a-InGaZnO (In:Ga:Zn = 3:2:1), In atom (bonded to 6 O at 2.06 to 2.41 Å) (the lower in coupling of 2 such), pristine, quenched model 4
functional: LAK on r²SCAN geometries
remark: such values missed their lab check, which had only other elements; a learned potential made the glass
quadrupole coupling C_Q of ¹¹⁵In: -296 MHz

amorphous In-Zn oxide (In:Zn = 5:1), In atom (bonded to 5 O at 2.11 to 2.17 Å), defect-free, quenched sample 7
functional: r²SCAN with semicore states
remark: such values missed their lab check, which had only other elements; a learned potential made the glass
quadrupole coupling C_Q of ¹¹⁵In: 213 MHz

In₂O₃ (amorphous), In atom (bonded to 4 O and 1 H; to 5 O without the defect; 1.96 Å from the defect) at interstitial H (charge -1; as H on metal; nearest metals In at 1.9 Å, In at 2.0 Å, In at 2.9 Å, In at 3.3 Å and In at 3.4 Å)
functional: HSE06 on r²SCAN geometries
remark: such values missed their lab check, which had only other elements; a learned potential made the glass; the structure isn't a minimum in HSE06; usually not the lowest form at this charge; the sign means little, as η is near 1
quadrupole coupling C_Q of ¹¹⁵In: 229 MHz

amorphous In-Ga mixed oxide with a molar In-to-Ga ratio of 1:1, In atom (bonded to 6 O; 2.29 Å from the defect) at an O vacancy holding one H (charge -1; as H on metal; the missing O was bonded to 1 In and 2 Ga; nearest metals Ga at 2.0 Å, Ga at 2.2 Å, In at 2.3 Å, In at 2.8 Å and In at 3.5 Å)
functional: LAK on r²SCAN geometries
remark: such values missed their lab check, which had only other elements; a learned potential made the glass; metals trap two of the electrons, and in HSE06 such forms are almost never as stable as charge +1; includes a lasting rearrangement of the glass
quadrupole coupling C_Q of ¹¹⁵In: -223 MHz